Computed values

crystal & symmetry & case & method & result & experimental value \\
\hline
SrCu₃O₄ & Pm3̄n & - & r²SCAN & mass density 6.24 g/cm³; energy relative to competing phases 63 meV/atom; E_coh 4.39 eV/atom & - \\
Li₈Pb₃ & R3̄m & - & GGA-PBE & mass density 5.33 g/cm³; energy relative to competing phases -2 meV/atom; E_coh 2.30 eV/atom; N(EF) 0.22 per eV per atom & - \\
YGa & Cmcm & - & r²SCAN & mass density 5.51 g/cm³; E_coh 4.24 eV/atom; N(EF) 0.53 per eV per atom & - \\
Ba₂CoMoO₆ & Fm3̄m & - & GGA-PBE & mass density 6.54 g/cm³; energy relative to competing phases 58 meV/atom; E_coh 5.59 eV/atom; N(EF) 0.41 per eV per atom & - \\
BiMnSe₂Cl & C2/m & - & r2SCAN+rVV10 & mass density 6.13 g/cm³; energy relative to competing phases 15 meV/atom; E_coh 3.44 eV/atom & - \\
CsC & Pnma & - & r2SCAN+rVV10 & mass density 3.96 g/cm³; energy relative to competing phases 209 meV/atom; E_coh 4.09 eV/atom & - \\
ZrNiBe2 & Cmcm & - & r²SCAN & mass density 5.64 g/cm³; energy relative to competing phases 81 meV/atom; E_coh 4.78 eV/atom; N(EF) 0.62 per eV per atom & - \\
RbCaBiF₆ & P6̄ & - & r²SCAN & mass density 5.72 g/cm³; E_coh 4.39 eV/atom & - \\
Rb2NaLiTe2 & Pccm & - & r2SCAN+rVV10 & mass density 3.68 g/cm³; energy relative to competing phases 8 meV/atom; E_coh 2.79 eV/atom & - \\
FeBrF₂ & P4/nmm & - & r2SCAN+rVV10 & mass density 3.76 g/cm³; energy relative to competing phases 66 meV/atom; E_coh 3.97 eV/atom & - \\
Co₂In₂Cr₇S₁₆ & R3m & - & r²SCAN & mass density 3.99 g/cm³; energy relative to competing phases 16 meV/atom; E_coh 4.09 eV/atom & - \\
Cs₅Co₂F₁₂ & P4/m & - & r2SCAN+U & mass density 4.42 g/cm³ & - \\
C15 ZrZn₂ & Fd3̄m & - & GGA-PBE & mass density 7.28 g/cm³; energy relative to competing phases -16 meV/atom; E_coh 3.11 eV/atom; N(EF) 0.62 per eV per atom & density = 7.16 g/cm³ (cubic) \\
Co₈Te & I4/mmm & - & r²SCAN & mass density 9.32 g/cm³; energy relative to competing phases 213 meV/atom; E_coh 4.27 eV/atom; N(EF) 0.82 per eV per atom & - \\
niobium tetrabromide & I4₁22 & no spin & r2SCAN+rVV10 & mass density 4.84 g/cm³; E_coh 3.54 eV/atom & NbBr4 (phase not stated): density = 4.72 g/cm³ \\
Fe₄Br₇F₃ & P1 & - & r2SCAN+U+rVV10 & mass density 4.19 g/cm³; energy relative to competing phases 38 meV/atom & - \\
AgPdMoCl₆ & P312 & - & r2SCAN+U+rVV10 & mass density 4.23 g/cm³; energy relative to competing phases 30 meV/atom & - \\
Ca₂MnSbO₆ & P1̄ & - & r2SCAN+U & mass density 5.00 g/cm³; energy relative to competing phases 0 meV/atom & - \\
MgNi₂Ga & Fm3̄m & - & GGA-PBE & mass density 6.75 g/cm³; energy relative to competing phases 7 meV/atom; E_coh 3.73 eV/atom; N(EF) 0.59 per eV per atom & - \\
CsSr₂Br₅ & I4/mcm & - & r2SCAN+rVV10 & mass density 4.35 g/cm³; energy relative to competing phases 18 meV/atom; E_coh 3.85 eV/atom & - \\
EuGa₂O(BO₃)₂ & C2 & - & r²SCAN & mass density 4.15 g/cm³; energy relative to competing phases 58 meV/atom; E_coh 5.85 eV/atom; N(EF) 0.10 per eV per atom & - \\
TiWFeB₂ & Cmmm & - & r²SCAN & mass density 9.83 g/cm³; E_coh 6.57 eV/atom; N(EF) 0.297 per eV per atom & - \\
MnIrP & F4̄3m & - & r²SCAN & mass density 10.04 g/cm³; energy relative to competing phases 188 meV/atom; E_coh 5.02 eV/atom; N(EF) 0.30 per eV per atom & - \\
KCuZnTe₂ & I4̄m2 & - & r²SCAN & mass density 5.13 g/cm³; energy relative to competing phases 37 meV/atom; E_coh 2.78 eV/atom & KCuZnTe2 (tetragonal, I4/mmm): density = 5.172 g/cm³ (calculated from X-ray cell) \\